{"compound": "Ti3Ta3C4Si2", "space_group": "P3m1, no. 156", "system": "+1.5% biaxial strain in the (10-10) plane", "method": "PBEsol", "theoretical bandgap [eV]": 0.00}
{"compound": "ordered Ba0.5Sr0.5TiO3", "space_group": "Cmmm, no. 65", "system": "on the lattice of BaSrHf2O6", "method": "LDA", "theoretical bandgap [eV]": 1.51, "experiment": "Ba0.5Sr0.5TiO3 (alloy, Pm-3m): optical gap = 3.2 eV (film, spin-coated at 8000 rpm on Si, annealed at 850 C, Tauc plot from reflectance)"}
{"compound": "rhombohedral Ba2BiSbO6", "method": "HSE06@PBE", "theoretical bandgap [eV]": 2.87}
{"compound": "ZnO", "space_group": "F-43m", "system": "-1.5% biaxial strain in the (111) plane, other dimensions held", "method": "HSE06", "theoretical bandgap [eV]": 2.35, "experiment": "unstrained ZnO (zinc blende, F-43m): band gap = 3.27 eV"}
{"compound": "CaZn5O6", "space_group": "R3", "method": "r2SCAN", "theoretical bandgap [eV]": 1.67}
{"compound": "ordered Ba0.5Sr0.5ZrO3", "space_group": "P4/mmm, no. 123", "method": "r2SCAN", "theoretical bandgap [eV]": 3.89}
{"compound": "YAlO3 (yttrium orthoaluminate)", "space_group": "R-3c, no. 167", "method": "HSE06", "theoretical bandgap [eV]": 6.75}
{"compound": "ordered Cd0.5Zn0.5SnO3", "space_group": "R3, no. 146", "method": "PBE+D3", "theoretical bandgap [eV]": 0.95}
{"compound": "Ga3As2Bi", "space_group": "I-4m2", "method": "HSE06", "theoretical bandgap [eV]": 0.00}
{"compound": "CaMgAsBr", "space_group": "Pmm2, no. 25", "method": "PBEsol", "theoretical bandgap [eV]": 0.92}
{"compound": "zirconium titanium carbide (Zr2TiC3)", "space_group": "I4/mmm, no. 139", "method": "LDA", "theoretical bandgap [eV]": 0.00}
{"compound": "anatase-type zirconium oxide", "system": "-1.5% biaxial strain in the (001) plane", "method": "PBEsol", "theoretical bandgap [eV]": 4.09, "experiment": "unstrained ZrO2 (phase not stated): band gap = 5.8 eV"}
{"compound": "Na-Cu compound NaCu2", "space_group": "Fd-3m, no. 227", "system": "on the lattice of NaPt2", "method": "r2SCAN", "theoretical bandgap [eV]": 0.00}
{"compound": "titanium tantalum silicide (TiTa2Si6)", "space_group": "C222, no. 21", "system": "+0.8% uniaxial strain along [100]", "method": "PW91", "theoretical bandgap [eV]": 0.00}
{"compound": "Sr-Li-Ga compound SrLi2Ga", "space_group": "R-3m, no. 166", "method": "PBE", "theoretical bandgap [eV]": 0.00}
{"compound": "Fe-Ni compound FeNi", "space_group": "Pm-3m, no. 221", "method": "PBE", "theoretical bandgap [eV]": 0.00}
{"compound": "CuAu-I Ga0.5Al0.5As", "method": "HSE06@PBE", "theoretical bandgap [eV]": 1.77}
{"compound": "Mg4Se3S", "space_group": "Pm-3m", "system": "+3.6% shear strain between [001] and [110]", "method": "PBE0@PBE", "theoretical bandgap [eV]": 3.26}
{"compound": "ZrSiGeO6", "space_group": "P2, no. 3", "method": "PBE", "theoretical bandgap [eV]": 4.48}
{"compound": "Ti-Ag-Al compound Ti7Ag3Al4", "space_group": "P4mm, no. 99", "system": "on the lattice of Ti7Cu3Al4", "method": "PBE", "theoretical bandgap [eV]": 0.00}
{"compound": "SnGePb3", "space_group": "Cm, no. 8", "method": "r2SCAN", "theoretical bandgap [eV]": 0.00}
{"compound": "In2NSb", "space_group": "P-4m2, no. 115", "method": "PW91", "theoretical bandgap [eV]": 0.00}
{"compound": "tin platinum sulfide (SnPtS4)", "space_group": "P-3m1, no. 164", "method": "PBEsol", "theoretical bandgap [eV]": 0.52}
{"compound": "lead vanadium oxide (PbVO3)", "space_group": "P4mm, no. 99", "system": "+2.25% biaxial strain in the (001) plane, other dimensions held", "method": "PBEsol", "theoretical bandgap [eV]": 0.37}